First-principles data

NiWSe4 (space group P2/c), +0.75% uniaxial strain along [100]
functional: HSE06
density of states within about 0.4 eV of the Fermi energy: 0.458 states/eV per atom

Y2Co8SiGe (space group Immm)
functional: r2SCAN
density of states within about 0.4 eV of the Fermi energy: 0.937 states/eV per atom
near-E_F spin polarization: -52.83 %
maximum local spin moment: 1.797 μ_B

HfNbZr2Ti4As4 (space group Amm2)
functional: HSE06
density of states within about 0.4 eV of the Fermi energy: 0.433 states/eV per atom

CoNiIn12 (space group I4/mmm), +0.75% biaxial strain in the (110) plane
functional: PBEsol
density of states within about 0.4 eV of the Fermi energy: 0.556 states/eV per atom
mean in-plane stress (negative in compression): 0.570 GPa

Ta2Sn3S6Se4 (space group P3m1), at p = 0.5 GPa
functional: r2SCAN+rVV10
density of states within about 0.4 eV of the Fermi energy: 0.264 states/eV per atom

Ti3VO8 (space group C222), -2.25% biaxial strain in the (100) plane, other dimensions held
functional: r2SCAN
remark: doubtful: the cells may be in different spin or electronic states, so their differences needn't come from the stated change
density of states within about 0.4 eV of the Fermi energy: 0.231 states/eV per atom
near-E_F spin polarization: 97.99 %
maximum local spin moment: 0.929 μ_B
strain energy E_s: 22.34 meV atom⁻¹

Pd5Ni7 (space group Cmmm), on the lattice of Co5Ni7
functional: PBEsol
density of states within about 0.4 eV of the Fermi energy: 1.348 states/eV per atom
near-E_F spin polarization: -47.90 %
G_H: 134.6 GPa
Young's modulus E in the Hill approximation: 368.0 GPa
maximum local spin moment: 0.732 μ_B
Poisson's ratio (Voigt–Reuss–Hill average): 0.367

TiRuSb2O8 (space group Amm2)
functional: LDA
density of states within about 0.4 eV of the Fermi energy: 0.400 states/eV per atom

V2PtAuNi8 (space group P-4m2)
functional: PBEsol
density of states within about 0.4 eV of the Fermi energy: 1.043 states/eV per atom

CrRhPtPd (space group P4mm), under biaxial strain of +3% in the (100) plane
functional: HSE06
density of states within about 0.4 eV of the Fermi energy: 0.548 states/eV per atom
maximum local spin moment: 3.313 μ_B

Pt4Cu5Al3 (space group P3m1)
functional: SOGGA
density of states within about 0.4 eV of the Fermi energy: 0.341 states/eV per atom

C6H12AgN2O8 (space group P-1)
functional: HSE06+D3(BJ)
density of states within about 0.4 eV of the Fermi energy: 0.096 states/eV per atom

Pd4CuAgSn2 (space group P4/nmm)
functional: TM
density of states within about 0.4 eV of the Fermi energy: 0.403 states/eV per atom

Pt3Mg7 (space group Im-3m)
functional: OFR2
remark: doubtful
density of states within about 0.4 eV of the Fermi energy: 0.359 states/eV per atom

TiNb3S6Se2 (space group R-3m)
functional: WC
density of states within about 0.4 eV of the Fermi energy: 0.511 states/eV per atom

Ti6AlGa2N3 (space group C2/m), lattice fixed to that of Zr6AlGa2N3
functional: HISS+SOC
density of states within about 0.4 eV of the Fermi energy: 0.459 states/eV per atom

Hf5ZrMnMg5 (space group Imm2)
functional: GAM
density of states within about 0.4 eV of the Fermi energy: 0.645 states/eV per atom

Pb3Au2Hg2Sb4 (space group P-3m1), lattice fixed to that of Ca3Au2Hg2Sb4
functional: MVS
remark: doubtful: the average over energy may be far from the value at the Fermi level itself, and can even change the other way
density of states within about 0.4 eV of the Fermi energy: 0.200 states/eV per atom

BaPb3 (space group R-3m), under biaxial strain of -0.8% in the (0001) plane
functional: optB88-vdW
density of states within about 0.4 eV of the Fermi energy: 0.523 states/eV per atom
strain energy E_s: 0.828 meV atom⁻¹
mean in-plane stress (negative in compression): -0.462 GPa

TiP4 (space group Cmmm)
functional: HSE06+D3(BJ)
density of states within about 0.4 eV of the Fermi energy: 0.309 states/eV per atom
G_H: 88.05 GPa
Young's modulus E in the Hill approximation: 214.7 GPa
max. Γ phonon freq. (computed cell): 472.0 cm^-1
Poisson's ratio (Voigt–Reuss–Hill average): 0.220

Ni2O3 (space group Ia-3)
functional: LAK
density of states within about 0.4 eV of the Fermi energy: 0.299 states/eV per atom
near-E_F spin polarization: 98.77 %
maximum local spin moment: 1.009 μ_B

LuPd3Au (space group P1)
functional: r2SCAN-L
density of states within about 0.4 eV of the Fermi energy: 0.502 states/eV per atom

FeCo4Ni8 (space group C2/m), at p = 2 GPa
functional: PBEsol
density of states within about 0.4 eV of the Fermi energy: 1.133 states/eV per atom
near-E_F spin polarization: -61.45 %
maximum local spin moment: 2.629 μ_B

CdCr2VO6 (space group R3), R3 ordering, 75% unlike pairs
functional: r2SCAN
remark: doubtful: the run may have ended in a false, metastable or unconverged electronic or spin state
density of states within about 0.4 eV of the Fermi energy: 0.298 states/eV per atom
total energy with respect to the R3 configuration with 100% unlike-atom pairs: 9.644 meV atom⁻¹

V6NiP (space group Pm-3)
functional: HSE06
density of states within about 0.4 eV of the Fermi energy: 0.524 states/eV per atom
near-E_F spin polarization: 3.41 %
maximum local spin moment: 0.661 μ_B

NbMo3SSe7 (space group P3m1), +0.8% biaxial strain in the (0001) plane
functional: GFN1-xTB (tight binding)
density of states within about 0.4 eV of the Fermi energy: 0.297 states/eV per atom

Ba3Zn6Al3SiGe2 (space group C2)
functional: r2SCAN
density of states within about 0.4 eV of the Fermi energy: 0.291 states/eV per atom

Cu5NiAl6 (space group Cmmm)
functional: PBEsol
density of states within about 0.4 eV of the Fermi energy: 0.233 states/eV per atom

Nb2V2Pt (space group Pm), Pm order with 52% unlike pairs
functional: r2SCAN
density of states within about 0.4 eV of the Fermi energy: 1.044 states/eV per atom
ΔE relative to the P2/m configuration: -14.55 meV atom⁻¹

ordered CrSb0.25P1.75 (space group P1), at p = 5 GPa
functional: mTASK
density of states within about 0.4 eV of the Fermi energy: 0.313 states/eV per atom

HfZr2NbTe8 (space group C2/m)
functional: LDA
density of states within about 0.4 eV of the Fermi energy: 0.478 states/eV per atom

TaNiSi (space group Pnma)
functional: GAM
density of states within about 0.4 eV of the Fermi energy: 0.564 states/eV per atom